DFT results

Task: estimate the GGA-PBEsol result for the band of the bend of CH bonded to two C (the 6th highest in wavenumber of 8 such; one mode per cell) at the reacting site after the step O-H* + SiPh(OMe)3 → O-SiPh(OMe)2* + MeOH on α-cristobalite SiO2(101) with 4.9 single silanols per nm² (1.6 nm² cell) (remark: such values missed their lab check in r2SCAN+rVV10; another conformer than in r2SCAN+rVV10; the product may have lower forms).
Answer: harmonic vibrational wavenumber ν̃ 838 cm⁻¹